According to r2SCAN+rVV10, the reaction O-Zr(C5H5)(NMe2)2* + H2O → O-Zr(C5H5)(NMe2)(OH)* + HNMe2 (co-reactant's ligand exchange; following O-H* + ZrCp(NMe2)3 → O-Zr(C5H5)(NMe2)2* + HNMe2; the grafted Zr is bonded to two O of the surface) on hydroxylated m-ZrO2(-111) with 4.5 bridging OH groups per nm² (1.33 nm² simulation cell) has a new Zr-O bond length in the product of 2.13 Å.